First-principles data

Within r2SCAN+rVV10, orthorhombic AuMgCsS2 (Cmme, No. 67) is found to have a field gradient Vzz (Au) of -52.4 ×10²¹ V/m², a field gradient's asymmetry (Au) of 0.52, a quadrupole coupling size (Au) of 693 MHz and a highest NQR line (Au) of 362 MHz.
Within r2SCAN, the Mössbauer signal from 193Ir nuclei in rhombohedral Ga4Ir2NiCa (R-3m, No. 166) is found to have a quadrupole splitting (Ir) of 0.11 mm/s.
Y2Ru4IrB4 (Fmmm) was studied in r2SCAN, where its field gradient's asymmetry (B) equals 0.37.
Fe2(HPO3)3 (P63/m) (at 600 K) was studied in r2SCAN+U, where its median free path (heat carriers) equals 13 nm and its median lifetime (heat carriers) equals 4.8 ps.
Within GW (G0W0@r2SCAN), tetragonal GaCu2BSe4 (I-4, No. 82) is found to have a computed band gap of 2.13 eV.
P-62m TaN(11-20) on Fm-3m ErAs(100) was studied in r2SCAN+rVV10, where its contact potential equals 1.00 eV.
Within r2SCAN, orthorhombic Ga2SrB2O7 (Cmcm, No. 63) (300 K) is found to have a frequency below which heat is carried (50%) of 70 cm-1.
Within r2SCAN + spin-orbit coupling, CrCoB (Fmmm) is found to have a magnetic anisotropy constant of 0.28 MJ/m³, a magnetic anisotropy energy of 0.024 meV per magnetic atom, a magnetic anisotropy field of 1.7 T, a magnetic hardness parameter of 1.38 and a bound on the energy product of 37 kJ/m³.
Within r2SCAN + spin-orbit coupling, orthorhombic Pt5Pd6Fe (Immm, No. 71) is found to have a magnetic anisotropy constant of 0.27 MJ/m³ and a magnetic anisotropy energy of 0.30 meV per magnetic atom.
hexagonal MoRh2Ba3O9 (P63/mmc, No. 194) was studied in r2SCAN, where its hole polaron mass equals 5.8 m_e.
Hole carriers in Aurivillius-phase W2Bi2O9 (Pbcn, No. 60) was studied in r2SCAN + spin-orbit coupling, where its Seebeck coefficient at 900 K (doping 1e+18 per cm³) equals 828 μV/K, its Seebeck coefficient at 900 K (doping 1e+19 per cm³) equals 630 μV/K, its Seebeck coefficient at 900 K (doping 1e+20 per cm³) equals 432 μV/K and its Seebeck coefficient at 900 K (doping 1e+21 per cm³) equals 237 μV/K.
Within r2SCAN+rVV10, Sb2Po2Se (R-3m) is found to have an energy above hull of 0.0 meV/atom.
The Mössbauer signal from 197Au nuclei in triclinic AuHg2RbCl8 (P-1, No. 2) was studied in r2SCAN+rVV10, where its quadrupole splitting (Au) equals -0.84 mm/s, its field gradient Vzz (Au) equals -7.86 ×10²¹ V/m² and its field gradient's asymmetry (Au) equals 0.26.
Within r2SCAN, tetragonal ordered YPt2Ge1.5Si0.5 (P-4m2, No. 115) is found to have a field gradient Vzz (Si) of -2.12 ×10²¹ V/m².
Cs3Hg2Cl2F5 (I4/mmm) was studied in r2SCAN+rVV10, where its field gradient Vzz (Hg) equals -14.0 ×10²¹ V/m², its field gradient's asymmetry (Hg) equals 0.00, its quadrupole coupling size (Hg) equals 131 MHz and its highest NQR line (Hg) equals 65.7 MHz.
K_Hf in ferroelectric orthorhombic hafnium oxide (growth conditions giving the lowest defect formation energy) was studied in r2SCAN with HSE06 band edges, where its formation energy with Fermi level in mid gap equals 1.05 eV.